Compound, Space group, Theory, Result
CoPdNi, "I4mm, No. 107", MACE-MPA-0 (machine-learned potential), lowest zone-centre optic mode frequency (negative when imaginary) 127.8 cm⁻¹
RbAlO2 (rubidium aluminate), "Pna21, No. 33", DFT (PBE), lowest zone-centre optic mode frequency (negative when imaginary) 35.85 cm⁻¹; average electronic part of the relative permittivity 2.824
ordered NiGe0.5Si0.5, "Pmc21, No. 26", PET-OMat-S (machine-learned potential), lowest zone-centre optic mode frequency (negative when imaginary) 121.1 cm⁻¹
WMoNi4, C2/m, PET-OMat-S (machine-learned potential), lowest zone-centre optic mode frequency (negative when imaginary) 106.3 cm⁻¹
CdHgZnS3, "Cm, No. 8", Stillinger-Weber (force field), lowest zone-centre optic mode frequency (negative when imaginary) 80.55 cm⁻¹
MnFe2Ni3, "P2/m, No. 10", MEAM (force field), lowest zone-centre optic mode frequency (negative when imaginary) 59.93 cm⁻¹
Cu2InAlO4, P-3m1, DFT (PBEsol), lowest zone-centre optic mode frequency (negative when imaginary) 50.88 cm⁻¹; average electronic part of the relative permittivity 5.544
Ti2HfCN2, "Immm, No. 71", DFT (PBEsol), lowest zone-centre optic mode frequency (negative when imaginary) 194.5 cm⁻¹
PdGa2Al2Ge, R3m, PET-OMat-S (machine-learned potential), lowest zone-centre optic mode frequency (negative when imaginary) 48.25 cm⁻¹
InGaAlAs3, "Imm2, No. 44", PET-OMat-S (machine-learned potential), lowest zone-centre optic mode frequency (negative when imaginary) 57.00 cm⁻¹
HfZrNi2Sn2, "R3m, No. 160", DFT (PBE), lowest zone-centre optic mode frequency (negative when imaginary) 109.5 cm⁻¹
VMnSi4, "C2/m, No. 12", MACE-MPA-0 (machine-learned potential), lowest zone-centre optic mode frequency (negative when imaginary) 210.0 cm⁻¹
MgCdZnTe3, "P3m1, No. 156", MACE-MPA-0 (machine-learned potential), lowest zone-centre optic mode frequency (negative when imaginary) 30.62 cm⁻¹
MgSnBi2, "R3m, No. 160", SevenNet-l3i5 (machine-learned potential), lowest zone-centre optic mode frequency (negative when imaginary) 21.81 cm⁻¹
WGeSi, C2/m, PET-OMAD-S (machine-learned potential), lowest zone-centre optic mode frequency (negative when imaginary) 122.5 cm⁻¹
Ni3Sn2Bi2, C2/m, PET-OMat-S (machine-learned potential), lowest zone-centre optic mode frequency (negative when imaginary) 71.45 cm⁻¹
Nb4CN, "P21/m, No. 11", PET-OMAD-S (machine-learned potential), lowest zone-centre optic mode frequency (negative when imaginary) 98.85 cm⁻¹
PbSiCS, "R3m, No. 160", PBE+D3(BJ), lowest zone-centre optic mode frequency (negative when imaginary) 82.06 cm⁻¹
TiSiO4, Cmmm, rigid-ion Morse (force field), lowest zone-centre optic mode frequency (negative when imaginary) 38.77 cm⁻¹
CuInSe2 (copper indium selenide), "Pmn21, No. 31", PET-MAD-S 1.6 (machine-learned potential), lowest zone-centre optic mode frequency (negative when imaginary) 42.04 cm⁻¹
Al5P2As3, R3m, DFT (PBEsol), lowest zone-centre optic mode frequency (negative when imaginary) 53.50 cm⁻¹
CaMgC4, "Cm, No. 8", DFT (PBE), lowest zone-centre optic mode frequency (negative when imaginary) 107.9 cm⁻¹; average electronic part of the relative permittivity 4.186
MnNiZn2, P4/mmm, DFT-LDA, lowest zone-centre optic mode frequency (negative when imaginary) 162.4 cm⁻¹
ordered Si1.5Sn0.5C, "P3m1, No. 156", SevenNet-0 (machine-learned potential), lowest zone-centre optic mode frequency (negative when imaginary) 77.39 cm⁻¹